compound & symmetry & case & functional & remark & electron band mass [mₑ] & experiment \\
\hline
Xe & Im$\bar{3}$m, #229 & +2.4% [001]/[110] shear strain & HSE06+D3 & - & 0.46 & - \\
LuAgTe$_{2}$ & R$\bar{3}$m, #166 & - & HSE & - & 0.26 & - \\
C$_{14}$H$_{12}$N$_{2}$S$_{4}$ & P$\bar{1}$, #2 & - & DFT-LDA & doubtful & 2.30 & - \\
SiO$_{2}$ & P2$_{1}$2$_{1}$2$_{1}$, #19 & -1% biaxial strain parallel to (010) & BEEF-vdW & - & 0.54 & SiO2 (amorphous): electron mass = 0.5 m_e (film, tunnelling effective mass, thermally grown thin oxide, Fowler-Nordheim tunnelling) \\
InPt$_{2}$Ti$_{2}$Sb & I$\bar{4}$2d, #122 & - & GGA-PBEsol & doubtful & 0.68 & - \\
Ba2LaTaO6 & R-3 & +1.5% uniaxial strain along [1-100] & HSE & doubtful & 0.72 & - \\
GaAl4BP6 & Cm & +2% uniaxial strain along [010] & HSE & - & 0.37 & - \\
Ba$_{2}$GeSe$_{4}$ & P2$_{1}$/m, #11 & - & GGA-PBEsol & - & 0.33 & - \\
Be2CuScTe4 & Aem2 & - & GGA-PBEsol & - & 1.02 & - \\
GeSSe & I2$_{1}$2$_{1}$2$_{1}$, #24 & - & GLLB-SC & - & 0.72 & - \\
CdZn$_{2}$Te$_{3}$ & Cmc2$_{1}$, #36 & - & MS-B86bl & - & 0.09 & - \\
AlGa$_{4}$AsP$_{4}$ & Imm2, #44 & +6.75% [100]/[010] shear strain & SCAN+rVV10 & - & 0.32 & - \\
BiHgBaCs & F$\bar{4}$3m, #216 & with the lattice vectors of RbBaHgBi & optB88-vdW & - & 0.15 & - \\
ZnRbCO$_{3}$F & P$\bar{6}$m2, #187 & - & GGA-PBEsol & - & 0.37 & - \\
Sb$_{4}$Ta$_{2}$O$_{11}$ & P$\bar{1}$, #2 & - & r²SCAN & doubtful & 1.12 & - \\
AgCs$_{2}$Br$_{7}$ & I4/mmm, #139 & - & LAK & - & 0.25 & - \\